{"compound": "Ti3Cu4Al2", "space_group": "P-3m1", "method": "r2SCAN", "magnetic moment [μB/atom]": 0.20}
{"compound": "TaNi4P2", "space_group": "P42/mnm", "system": "(001) surface, 8.7 Å film", "method": "HSE06", "remark": "doubtful: it includes the strain energy of another functional's geometry", "surface energy [J/m2]": 2.18}
{"compound": "CdHg5Se6", "space_group": "P31m", "method": "HSE06", "calculated band gap [eV]": 0.20}
{"compound": "NiRb3O2", "system": "film, in (100) orientation,, about 9 Å thick, with K for the outermost Rb", "method": "optB88-vdW", "magnetic moment [μB/atom]": 0.18}
{"compound": "monoclinic SnKFBr2", "space_group": "No. 11", "method": "HSE06+D3", "mean spacing of the layers [Å]": 8.321}
{"compound": "rutile TiO2", "space_group": "P42/mnm", "system": "Ir substituting for Ti, 1 in 8", "method": "AM05", "net spin moment of the cell [μB]": 0.912, "largest spin moment on one atom [μB]": 0.515}
{"compound": "FeCl4", "space_group": "Cmmm", "system": "neutral Fe-on-Cl antisite (1-fold site), 30-atom cell, Cl-rich", "method": "rVV10", "remark": "doubtful", "formation energy [eV]": 4.85}
{"compound": "tetragonal HgLiFrS2", "space_group": "No. 119", "method": "PBEsol", "formation energy [eV/atom]": -0.90}